CHCHO* → CHCO* + H* on Mo(111) by RPBE//rev-vdW-DF2 (remark: not checked against measurements) → reaction energy (each species adsorbed separately) -0.21 eV
hydroxylated alpha-Al₂O₃ (0001) surface with 15.3 bridging OH groups per square nanometre, reaction O-AlMe2* + O3 → O-AlMe(OOOMe)* (oxidant's insertion; following O-H* + AlMe3 → O-AlMe2* + CH4; the grafted Al is bonded to one O and one OH of the surface), 1.37 nm² cell by r²SCAN+rVV10 (remark: not checked against measurements) → reaction energy (from the separated reactants to the product) -3.55 eV, reaction energy (from the separated reactants to the product, at the best site found) -3.84 eV
the reaction Mo(N(CH3)2)2(NH)* → Mo(N(CH3)2)(NH)* + N(CH3)2* on Mo/N-terminated β-Mo2N(001) by RPBE//rev-vdW-DF2 (remark: this method puts whole depositions too far uphill) → reaction energy (each species adsorbed separately) -0.14 eV
otherwise clean silicon (001)-(2×1) surface whose top atomic layer is germanium, reaction Si2H5* → SiH2* + SiH3* (decomposition of an adsorbed fragment; the group's SiH3 moves to a surface Ge atom that is three or more bonds from its site, and its Si atom bonds to a surface Ge atom that is two bonds from its site) at the two atoms of one dimer (Ge-Si2H5 and Ge-H), 2.36 nm² cell by HSE06-D3(BJ)//r²SCAN+rVV10 (remark: not checked against measurements) → reaction energy (to the product, at the best site found) -0.48 eV
H-covered Ge(110), reaction H* + H* → H2(g) (recombinative desorption) at two bonded surface atoms (Ge-H and Ge-H), 1.36 nm² cell by r²SCAN+rVV10 (remark: not checked against measurements) → reaction energy (to the separated products) 1.39 eV, reaction energy (to the adsorbed products, before desorption) 1.34 eV, desorption energy of the gaseous product 0.05 eV
elementary step cyclo[C(CHCH₂)CHCHCHCH]* → cyclo[C(CHCH)CHCHCHCH]* + H* on the Co(0001) surface by rev-vdW-DF2 (remark: not checked against measurements) → reaction energy (each species adsorbed separately) -0.02 eV
cyclo[C(C(CH₃)₂)CH(O)CHC(CH₂)CHCH](ads) + O(ads) → cyclo[C(C(CH₂)(CH₃))CH(O)CHC(CH₂)CHCH](ads) + OH(ads) on Ru(0001) by rev-vdW-DF2 (remark: not checked against measurements) → reaction energy (each species adsorbed separately) -0.03 eV
the reaction SiHOCH(CH3)2* → CH3CH(CH3)O* + SiH* on Si-terminated C54-TiSi2(111) by optB88-vdW//rev-vdW-DF2 (remark: not checked against measurements) → reaction energy (each species adsorbed separately) 0.24 eV
reaction cyclo[C(CCH2)CHCHCHCH]* → cyclo[C(C)CHCHCHCH]* + CH2* on Ni-terminated δ-Ni2Si(100) (axes b < a < c) by RPBE//rev-vdW-DF2 (remark: not checked against measurements) → reaction energy (each species adsorbed separately) 0.77 eV
hydroxylated wurtzite ZnO(0001), with 5.6 bridging OH per nm², reaction O-ZnEt* + O3 → O-Zn(OOOEt)* (oxidant's insertion; following O-H* + ZnEt2 → O-ZnEt* + C2H6; the grafted Zn is bonded to one O and one OH of the surface), 1.08 nm² cell by RPBE//r²SCAN+rVV10 (remark: not checked against measurements; the polar slab has an unscreened field) → reaction energy (from the separated reactants to the product) -2.25 eV
hydroxylated monoclinic ZrO2(-111), with 4.5 bridging OH per nm², reaction SiMe2(NMe2)2 → SiMe2(NMe2)* + NMe2* (SiMe2(NMe2)2 = bis(dimethylamino)dimethylsilane), 1.33 nm² cell by optB88-vdW//r²SCAN+rVV10 (remark: not checked against measurements) → reaction energy (from the separated reactants to the adsorbed products, with the surface annealed) -1.26 eV
Si(100)(2×1) with two F atoms per dimer (one on each Si), etch step (*Si)SiF3 + Cl2(g) → *SiCl + SiClF3(g) (Cl2 breaking the last Si-Si back bond; once the site has reacted with 2 F2), 1.18 nm² cell by RPBE//r²SCAN+rVV10 (remark: not checked against measurements; may include the relief of strain in an etched pit) → reaction energy (from the separated reactants to the separated products) -3.37 eV
CH₃CH₂CH₂CH* → CH₃CH₂CH₂C* + H* on Ni(111) by optB88-vdW//rev-vdW-DF2 (remark: not checked against measurements) → reaction energy (each species adsorbed separately) -0.61 eV
amorphous Si₂₈B₂₄N₅₄C₈H₁₀ cell representing SiBCN with 8 at.% H, reaction B-C + HF → B-F + H-C of one molecule with one B-C bond, at one 1.57 Å bond picked as typical, with the attacked B bonded to 2 N and 1 C, and the leaving C to 2 B and 2 Si at angles of 108°, 113° and 114° to the bond by r²SCAN on r²SCAN+rVV10 geometries (remark: the same calculation in r2SCAN+rVV10 missed its lab check on reaction energies; the glass is a bond-switching model; this glass's gap and easiest reactions may be those of defects; the molecule splits at another bond first) → reaction energy (from the free gas and the empty glass, negative if favourable) -0.89 eV
scission of surface-bound CH₃C(C)C into surface-bound CH₃CC and a carbon adatom on Ir(111) by optB88-vdW//rev-vdW-DF2 (remark: not checked against measurements) → reaction energy (each species adsorbed separately) 0.10 eV
H-covered Si(001)-2×1, with one Sn atom in the nearest like top site that isn't bonded to the site, reaction H* + H* → H2(g) (recombinative desorption) at neighbouring atoms of two dimers in one row (Si-H and Si-H), 2.36 nm² cell by ωB97M-V//r²SCAN+rVV10 (remark: not checked against measurements) → reaction energy (to the separated products) 2.72 eV, reaction energy (to the adsorbed products, before desorption) 2.67 eV, desorption energy of the gaseous product 0.05 eV